DFT results

GGA-PBEsol gives a Va(O)^{0} center (3-fold site) in magnesium rhodium bismuth oxide (MgRh2BiO6) (R3, no. 146) (relative to the pure elements, supercell of 40 atoms) a defect formation energy of 3.2 eV.
GGA-PBEsol gives a neutral Sn vacancy in Ba2GaSnAs (P-1) (30-atom cell, from the pure elements) a defect formation energy of 1.8 eV.
GGA-PBEsol predicts that a neutral Sn-on-Ca antisite in Ca2Zn3Ga4Sn (P-4m2) (30-atom cell, from the pure elements) has a defect formation energy of 2.2 eV.
HSE predicts that a neutral Cu vacancy (11-fold site) in AgCu5P (P4/mmm) (28-atom cell, from the pure elements) (remark: doubtful: it includes the strain energy of another functional's geometry) has a defect formation energy of 0.6 eV.
r²SCAN predicts that an Ag(In)^{0} center in intermetallic Ca2AgIn (Fm-3m, no. 225) (relative to the pure elements, supercell of 32 atoms) has a defect formation energy of 0.5 eV.
MACE-MPA-0 (machine-learned potential) gives a Va(Ca)^{0} center in calcium niobium oxide (Ca2Nb3O8) (C2/m, no. 12) (relative to the pure elements, supercell of 26 atoms) a defect formation energy of 3.6 eV.
optB88-vdW predicts that an Ag(i)^{0} center in silver indium disulfide (R3m, no. 160) (relative to the pure elements, supercell of 28 atoms) (remark: doubtful: it includes the strain energy of another functional's geometry) has a defect formation energy of 0.3 eV.
r²SCAN gives a Va(Tl)^{0} center in lithium scandium thallium fluoride (LiScTl2F6) (Fm-3m, no. 225) (relative to the pure elements, supercell of 40 atoms) a defect formation energy of 3.4 eV.
vdW-DF-C09 gives a Zr(In)^{0} center (12-fold site) in intermetallic ZrIrIn5 (P4/mmm, no. 123) (relative to the pure elements, supercell of 28 atoms) (remark: doubtful: it includes the strain energy of another functional's geometry) a defect formation energy of -0.4 eV.
GGA-PBEsol predicts that a Va(Pd)^{0} center (next to 2 Fe, 4 Pd and 6 Pt) in intermetallic Fe2Pt5Pd5 (C2/m, no. 12) (relative to the pure elements, supercell of 36 atoms) has a defect formation energy of 1.4 eV.
SevenNet-0 (machine-learned potential) predicts that a neutral Si vacancy in HfGeSi2O8 (Immm) (48-atom cell, from the pure elements) has a defect formation energy of 12.8 eV.
GAM gives a Va(Te)^{0} center (site 2 of 3) in ordered MoSe1.25Te0.75 (Pm, no. 6) (relative to the pure elements, supercell of 24 atoms) (remark: doubtful: it includes the strain energy of another functional's geometry) a defect formation energy of 1.7 eV.